DFT results

rock-salt ZrN (space group Fm-3m), C substituting for N, 1 in 16 by DFT (LDA) (remark: doubtful: it includes the strain energy of another functional's geometry) => substitution energy 2.31 eV
GaInSSe (space group P3m1), Ge on the Ga site (GeGa) (next to 1 Ga and 3 S), 1 in 8 by MACE-MPA-0+D3(BJ) (machine-learned potential) => substitution energy 1.13 eV
BaMg2Bi2 (space group P-3m1), K substituting for Ba, 1 in 6 by PET-OMat-S (machine-learned potential) => substitution energy 1.36 eV
ordered Mg₀.₃₇₅Zn₀.₆₂₅O (space group P3m1), Y on the Mg site (YMg) (site 1 of 3), 1 in 9 by vdW-DF-cx (remark: doubtful: it includes the strain energy of another functional's geometry) => substitution energy -0.67 eV